[r2SCAN+rVV10] α-cristobalite SiO2(101) slab bearing 4.9 single silanols (≡Si-OH) per square nanometer of surface, band of the Si-O stretch of O bonded to Ru and Si (one mode per cell) at the reacting site after the step O-Ru(C5H5)* + H2O + H2O → O-Ru(OH)* + CpH + H2O (earlier: RuCp2 binds at O-H and loses Cp as CpH), in-plane cell area of 1.6 nm² (remark: such values missed their lab check in r2SCAN+rVV10; the product may have lower forms): harmonic wavenumber = 1037 cm-1, harmonic wavenumber with D in place of H = 1036 cm-1